DFT results

## NaSnCl3 [R3c, No. 161]
DD-r2SCANH with spin-orbit coupling results
calculated band-gap energy: 5.43 eV

## GaSiAsSe [R3m, No. 160]
vdW-DF3-opt2 results
ρ: 4.39 g/cc
energy relative to competing phases: 24 meV atom⁻¹

## Pd2Ag3Zn [P4/mmm, No. 123]
DFT (r2SCAN) results
volume: 15.8 Å^3/atom

## (C2H6)(CH4)(HCl)2(PBrF2) [P1], (101) surface
r2SCAN+rVV10 results
remark: perhaps lowered by a distortion
E_surf: 0.07 J m-2

## Tl4ZnNb2O8 [C2/m, No. 12]
r2SCAN with independent particles and HSE06's gap, where absorption reaches 1 per μm results
remark: 0.33 eV above the gap
optical absorption edge taken at α = 1 μm⁻¹: 3.52 eV

## TlDyI3Br [Pc, No. 7]
r2SCAN+rVV10 results
ρ: 5.58 g/cc

## SnTe3O8 [Ia-3, No. 206]
DFT (r2SCAN) results
m*_DOS,e: 0.87 mₑ
DOS effective mass m_d* for holes: 19.54 mₑ
closest approach in energy of the next band to the lowest conduction band in the vicinity of the CBM: 0.26 eV
smallest principal value of the conduction-band effective mass tensor: 0.91 mₑ
electron effective mass in the heaviest direction: 0.91 mₑ
magnitude of the exchange splitting of the conduction band edge: 0.00 eV

## InGeP [Pmn2_1, No. 31]
DD-r2SCANH with spin-orbit coupling results
calculated band-gap energy: 1.03 eV

## Zn2Sn3Te5 [R3m]
HSE06+D3 results
calculated smallest direct gap: 0.61 eV
ρ: 6.28 g/cc
energy relative to competing phases: 39 meV atom⁻¹

## In3SnO6 [Ia-3, No. 206]
r2SCAN, from the optical spectrum results
plasma frequency of the conduction electrons: 3.10 eV

## Si5C2N4 [Cm], temperature: 300, grain: 20
Boltzmann equation in PET-MAD, on a structure that the potential relaxed and DFT didn't results
proportion of lattice thermal conductivity due to interband phonon tunnelling at 300 K (Boltzmann transport, machine-learned interatomic potential): 0.08 %
Γ_4ph/Γ_total of heat-carrying modes (300 K, BTE, ML potential): 1.1 %
κ-weighted median phonon MFP (MLIP, BTE, 300 K): 514.4 nm
κ_lat (a axis, 300 K, MLIP-BTE): 211.86 W/(m·K)
lattice contribution to the thermal conductivity along b at 300 K (Boltzmann transport, ML interatomic potential): 195.99 W/(m·K)
phonon thermal conductivity along the c axis at 300 K from the BTE with an ML potential: 199.83 W/(m·K)

## ZnTe [P6_422, No. 181]
DD-r2SCANH with spin-orbit coupling results
excess of the smallest direct bandgap over the fundamental bandgap at the DD-r2SCANH level: 0.03 eV

## Hg2SiP2S [I-4m2, No. 119]
DFT (r2SCAN) results
ρ: 6.39 g/cc
energy relative to competing phases: 167 meV atom⁻¹
energy of cohesion: 2.62 eV/atom

## Ca2TiO3 [Immm]
DFT (r2SCAN) results
bulk modulus: 120 GPa

## PbMoO4 [P2_1/c, No. 14], temperature: 300
Boltzmann equation in PET-MAD, on a structure that the potential relaxed and DFT didn't results
average κ_L at 300 K (MLIP, BTE): 0.97 W/(m·K)
lattice contribution to the thermal conductivity at 300 K, maximum over all directions (Boltzmann transport, machine-learnt potential): 1.26 W/(m·K)
lowest directional lattice thermal conductivity at 300 K from the Boltzmann transport equation with a machine-learning interatomic potential: 0.58 W/(m·K)
ratio of maximum to minimum directional lattice thermal conductivity at 300 K from the Boltzmann transport equation with a machine learning interatomic potential: 2.17
average lattice thermal conductivity without isotope scattering at 300 K from the Boltzmann transport equation with a machine-learned interatomic potential: 0.98 W/(m·K)
MLIP-predicted mean relative line width of the phonon modes at 300 K from the Peierls-Boltzmann equation: 5.14 %
experimental value: PbMoO4 (scheelite, I41/a): thermal conductivity 1.5 W/(m K) (single crystal, 298 K)

## CaSn5 [P-3m1, No. 164]
DFT (r2SCAN) results
rigidity modulus: 19 GPa
Young modulus: 50 GPa